When Pb4S7O (P1) is calculated with r2SCAN (remark: doubtful: the cell and its end members may not have kept one structure), the energy of mixing from PbO2 and PbS2 in the Pbcn structure is -6.093 meV/atom.